First-principles data

Br4 K2 Sr1 in Pbam / r2SCAN+rVV10 / VB1–VB2 splitting: 0.02 eV
Ba1 F8 La2 in P4/mmm / r²SCAN / VB1–VB2 splitting: 0.17 eV
Fr1 P3 Zn4 in P4/mmm / r²SCAN / VB1–VB2 splitting: 0.00 eV
Na1 O10 Te4 Y1 in P42/nbc / r²SCAN / VB1–VB2 splitting: 0.00 eV
C17H9ClO3 in P-1 / r2SCAN+rVV10 / VB1–VB2 splitting: 0.02 eV
Rb1 S2 Se1 Sn1 in P-1 / r2SCAN+rVV10 / VB1–VB2 splitting: 0.33 eV
Ag2 Cl4 Hg1 in I-4 / r2SCAN+rVV10 / VB1–VB2 splitting: 0.23 eV
Ba8 Bi4 F2 O1 in I4/mmm / r2SCAN+rVV10 / VB1–VB2 splitting: 0.00 eV
Ag2 Ba1 Se3 Si1 Te1 in Cm / r2SCAN+rVV10 / VB1–VB2 splitting: 1.31 eV
SrHfSi2O7 in C2 / r²SCAN / VB1–VB2 splitting: 0.13 eV
Fr1 Na2 P1 in Pmmn / r2SCAN+rVV10 / VB1–VB2 splitting: 0.00 eV
C20H16Cl2O4 in P-1 / r2SCAN+rVV10 / VB1–VB2 splitting: 0.00 eV
As1 N1 P2 Sr6 in P21/c / r2SCAN+rVV10 / VB1–VB2 splitting: 0.00 eV
K1 O10 P3 Th1 in P212121 / r²SCAN / VB1–VB2 splitting: 0.00 eV
P1 Pb1 Rb1 S4 in P212121 / r2SCAN+rVV10 / VB1–VB2 splitting: 0.00 eV
Ge2 Se5 Sr2 in P21/c / r2SCAN+rVV10 / VB1–VB2 splitting: 0.00 eV
Rb2SrTa2O7 in I4/mmm / r²SCAN / VB1–VB2 splitting: 0.00 eV
NH4RbBr2 in I41/amd / r²SCAN / VB1–VB2 splitting: 0.00 eV
C11H14N2O6S in P21 / r2SCAN+rVV10 / VB1–VB2 splitting: 0.00 eV
C2 I3 N2 Rb1 in Pmmn / r2SCAN+rVV10 / VB1–VB2 splitting: 0.00 eV
Cl6 Ta1 Tl1 in C2/c / r2SCAN+rVV10 / VB1–VB2 splitting: 0.00 eV
Fr1 H5 K4 in C2/m / r2SCAN+rVV10 / VB1–VB2 splitting: 0.23 eV
Bi1 Np1 O6 Pb1 in P42nm / r²SCAN / VB1–VB2 splitting: 0.02 eV
Na3O(NO2) in I4cm / r²SCAN / VB1–VB2 splitting: 0.00 eV
SrSnTeO6 in P312 / r²SCAN / VB1–VB2 splitting: 0.01 eV
Cu3 F3 Mo1 O3 in R3 / r²SCAN / VB1–VB2 splitting: 0.00 eV
Al3 N4 Sc1 in Cm / r²SCAN / VB1–VB2 splitting: 0.08 eV
C14H8Se2 in P21/c / r2SCAN+rVV10 / VB1–VB2 splitting: 0.00 eV
KNaTl2Cl4 in P2/m / r2SCAN+rVV10 / VB1–VB2 splitting: 0.41 eV
C2H8I2N4S2 in C2/c / r2SCAN+rVV10 / VB1–VB2 splitting: 0.11 eV
RbTmGeTe3 in P21/m / r2SCAN+rVV10 / VB1–VB2 splitting: 0.00 eV
Br7 Cd2 Rb2 Tl1 in I4/mmm / r2SCAN+rVV10 / VB1–VB2 splitting: 0.00 eV